Crystal  Space group  Method  Maximum acousto-optic figure of merit M2 for longitudinal waves [10⁻¹⁵ s³/kg]  Maximum n⁷p²/(ρv) for Brillouin scattering [10⁻⁹ m² s/kg]  Pressure derivative of the average refractive index (dn/dP) [10⁻³ per GPa]  Largest stress-optical coefficient [per TPa]
LiBiSnTe₃  P3m1  r²SCAN+rVV10  1460.8  53627.8  137.83  127.92
Cu2ZnSiS4  Pmn21  r²SCAN+rVV10  3.92  351  3.21  20.05
α-bismuth sesquioxide  -  r²SCAN+rVV10  43.19  931  18.10  20.9
Bi₄Ta₂O₁₁  P-1  r²SCAN+rVV10  17.51  811.8  8.01  12.3
BaTiN₂  P4/nmm  r²SCAN+rVV10  22.81  608.2  7.10  14.6
rock-salt BaO  Fm-3m  r²SCAN+rVV10  2.48  67.0  2.59  7.20
zinc-blende beryllium selenide  F-43m  r²SCAN+rVV10  1.38  103.9  3.11  9.60
AgCdInS₃  Cm  r²SCAN+rVV10  22.69  425  -1.34  55.83
LaZnPO  P4/nmm  r²SCAN+rVV10  7.85  448.1  5.05  13.8
SrIn₂P₂  P6₃/mmc  r²SCAN+rVV10  28.49  711  -12.43  28.19
CuCdGaS₃  Cm  r²SCAN+rVV10  30.37  199.4  -9.58  35
4H-zinc monosulfide  -  r²SCAN+rVV10  1.60  69.2  0.81  13.8
CdIn₂Se₂S₂  P-42m  r²SCAN+rVV10  41.44  901  25.35  48.42
Hf₇ZrO₁₆  I-4m2  r²SCAN+rVV10  1.22  72.0  1.15  3.92